{"formula": "Mn2O(BO3)", "sg": "P21/c", "xc": "r²SCAN+U", "remark": "not an altermagnet", "transport spin polarization for the optimal current direction [%]": 0.00, "largest altermagnetic band splitting [eV]": 0.00, "average altermagnetic spin splitting [eV]": 0.000}
{"formula": "rhombohedral GeSc₂Se", "sg": "R3̄m", "xc": "r²SCAN+rVV10", "B0 [GPa]": 82}
{"formula": "cubic FeCo₇ intermetallic", "sg": "Fm3̄m", "xc": "r2SCAN", "max. atomic moment [Bohr magnetons]": 2.93, "μ0M [T]": 2.06, "unsigned degree of spin polarisation at EF [%]": 59, "E(lowest non-FM order) − E(FM) [meV per magnetic atom]": 161.4}
{"formula": "tetragonal iron cobalt silicide Fe₄CoSi", "sg": "P4/mmm", "xc": "r2SCAN", "max. atomic moment [Bohr magnetons]": 2.94, "μ0M [T]": 0.00, "unsigned degree of spin polarisation at EF [%]": 0.00, "E(lowest non-FM order) − E(FM) [meV per magnetic atom]": -14}
{"formula": "Ba2Ta2O7", "sg": "Fd-3m", "xc": "r2SCAN", "B0 [GPa]": 168}
{"formula": "monoclinic CdIn₄SSb₄", "sg": "Cm", "xc": "r²SCAN+rVV10", "magnetic moment per atom [μB per atom]": 0.00}
{"formula": "MnRhGe", "sg": "Ima2", "xc": "r2SCAN", "elastic shear modulus [GPa]": 64, "Young's modulus of elasticity [GPa]": 168}
{"formula": "orthorhombic Y₆Co₂Ga intermetallic", "sg": "Immm", "xc": "r2SCAN", "remark": "the magnetic order is undecided", "magnetic moment per atom [μB per atom]": 0.00}
{"formula": "Mn3Ni", "sg": "P63/mmc", "xc": "r2SCAN", "B0 [GPa]": 113}
{"formula": "YInO3", "sg": "P63cm", "xc": "r²SCAN+rVV10", "elastic shear modulus [GPa]": 64, "Young's modulus of elasticity [GPa]": 170}
{"formula": "rhombohedral CdGaSbTe", "sg": "R3m", "xc": "r²SCAN+rVV10", "magnetic moment per atom [μB per atom]": 0.00}
{"formula": "cubic aluminum chromium fluoride AlCrF₆", "sg": "Fm3̄m", "xc": "r²SCAN+DMFT at 600 K, paramagnetic", "highest DMFT-calculated instantaneous local moment along the quantization axis [Bohr magnetons]": 3.01, "maximum persistent local magnetic moment along one axis in the paramagnetic state (DMFT) [Bohr magnetons]": 2.93}